Calculated properties

- hexagonal MoTe₂(0001) deposited on trigonal CaMg₂N₂(0001): r2SCAN+rVV10 with HSE06 band edges valence offset (film less substrate) -0.541 eV, conduction offset (film less substrate) -2.64 eV
- film of Re(0001) on NbC(001): r2SCAN+rVV10 work of separation 3.69 J/m², work of adhesion (at most twice the metal's surface energy) 3.69 J/m², contact angle 81.3 degrees, spacing 1.54 Å
- cubic BaO(100) deposited on β-ZrMo₂O₈(001): r2SCAN+rVV10 with HSE06 band edges valence offset (film less substrate) 3.09 eV, conduction offset (film less substrate) 1.99 eV
- Cu₂Mg₉S₁₀ (P3̄m1, No. 164): GGA-PBEsol net moment 0.00 μB/atom
- antifluorite Na₂Te(110) with a pyrite CuS₂(110) overlayer: r2SCAN+rVV10 (remark: this method failed a lab check: work of separation) work of separation 0.509 J/m²
- PtSeS on PdS2: r2SCAN+rVV10 with HSE06 band edges electron barrier from the lower sheet into the upper -0.484 eV
- Ta₄CN (P3̄m1, No. 164): r2SCAN+rVV10 net moment 0.00 μB/atom
- film of B1 LaBi(100) on hexagonal CdS(101̄0): r2SCAN+rVV10 with HSE06 band edges (remark: this method failed a lab check: a barrier's change between two metals on one substrate) electron barrier 0.207 eV, hole barrier 1.98 eV
- ZrSi₂N₄ (P3̄m1, No. 164): r²SCAN bulk modulus 99 GPa
- Fm-3m Pd(100) on F-43m AlSb(100): r2SCAN+rVV10 shortest distance across 2.36 Å, interface dipole -0.0278 eV
- rhombohedral TlBiS₂(101̄4) with a cubic CdS(110) overlayer, coincidence cell 2: r2SCAN+rVV10 work of separation 0.635 J/m², shortest distance across 2.59 Å, interface dipole 1.09 eV
- bilayer with PtSe₂ on top of PtTe₂: r2SCAN+rVV10 with HSE06 band edges (remark: this method failed a lab check: barrier for holes) hole barrier from the lower sheet into the upper 1.12 eV
- I4/mmm In(101) on P3m1 CuScS2(11-20), fit 2: r2SCAN+rVV10 shortest distance across 2.64 Å, interface dipole -0.328 eV
- cubic LiCl(100) deposited on scheelite-type CaWO₄(001): r2SCAN+rVV10 with HSE06 band edges valence offset (film less substrate) 0.600 eV, conduction offset (film less substrate) 2.91 eV
- film of cubic Yb(100) on cubic CaS(100): r2SCAN+rVV10 with HSE06 band edges (remark: this method failed a lab check: a barrier's change between two metals on one substrate) electron barrier 0.211 eV, hole barrier 3.18 eV
- AlₓGa₁₋ₓN (x = 0.1875)/AlₓGa₁₋ₓN (x = 0.3125) heterojunction on Al₀.₁₈₇₅Ga₀.₈₁₂₅N(101̄0): HSE06+SOC electron barrier from the first layer into the second 0.120 eV, calculated first layer's gap 3.62 eV, calculated second layer's gap 3.82 eV
- film of Co(0001) on HfSiO₄(100): r2SCAN+rVV10 with HSE06 band edges electron barrier 2.69 eV
- P63mc BeO(0001)A on P63mc ZnO(10-10): r2SCAN+rVV10 with HSE06 band edges valence offset (film less substrate) -0.983 eV, conduction offset (film less substrate) 6.09 eV
- monoclinic Ba₂Bi₂O₅(100) with a cubic RbF(100) overlayer: r2SCAN+rVV10 work of separation 0.200 J/m², shortest distance across 2.57 Å, interface dipole -1.22 eV
- GaN/a-Al₂Be₂O₅ interface: dielectric-dependent PBE0 (remark: a learned potential made the glass) calculated insulator gap 7.67 eV
- Fm-3m KCl(100) on Cmc21 K2S3(110): r2SCAN+rVV10 work of separation 0.185 J/m², shortest distance across 3.16 Å, interface dipole -0.0828 eV
- rhombohedral NaInS₂(101̄4) deposited on rhombohedral NaHoS₂(101̄4): r2SCAN+rVV10 with HSE06 band edges (remark: 4f levels left out) valence offset (film less substrate) 0.119 eV, conduction offset (film less substrate) -0.187 eV
- cubic Nb₃Sn(111) with a face-centered cubic Pt(111) overlayer: r2SCAN+rVV10 work of separation 4.91 J/m², shortest distance across 2.57 Å, contact potential 2.07 eV
- cubic Ba₂MgWO₆(100) with a cubic Ge(100) overlayer: r2SCAN+rVV10 work of separation 1.33 J/m², shortest distance across 1.85 Å, interface dipole 3.02 eV
- cubic InAs(110) with a B3 AlSb(110) overlayer: r2SCAN+rVV10 work of separation 1.52 J/m², shortest distance across 2.45 Å, interface dipole 0.0537 eV
- monoclinic Al₂O₃(100) with an α-CaF₂(110) overlayer: r2SCAN+rVV10 work of separation 0.995 J/m², shortest distance across 1.86 Å, interface dipole -1.72 eV
- KₓAg₁₋ₓTaO₃ (x = 0.5)/AgTaO₃ heterojunction on K₀.₅Ag₀.₅TaO₃(001): a dielectric-dependent hybrid+SOC hole barrier from the first layer into the second -0.358 eV, calculated first layer's gap 3.58 eV, calculated second layer's gap 3.28 eV
- orthorhombic SrBi₂Ta₂O₉(100) deposited on cubic C(100): r2SCAN+rVV10 with HSE06 band edges valence offset (film less substrate) -1.38 eV
- InZrTe (P4/nmm, No. 129), partner: SrTiO3(001): r2SCAN+rVV10 work of adhesion to SrTiO3(001) by r2SCAN+rVV10 0.55 J/m², wetting ratio with SrTiO3(001) by r2SCAN+rVV10 0.45
- film of Al(001) on AlF₃(112̄0): r2SCAN+rVV10 with HSE06 band edges electron barrier 1.20 eV
- 4H-SiC/a-Mg₀.₅Si₀.₅O₀.₉₁N₀.₃₉ interface: r²SCAN (remark: a learned potential made the glass) insulator density 2.72 g/cm³, insulator's optical permittivity 2.88
- In0.3125Ga0.6875As0.75Sb0.25/In0.5625Al0.4375As0.6875Sb0.3125 on InP(001): HSE06+SOC electron barrier from the first layer into the second 0.410 eV, hole barrier from the first layer into the second 0.0430 eV, calculated first layer's gap 0.495 eV, calculated second layer's gap 0.948 eV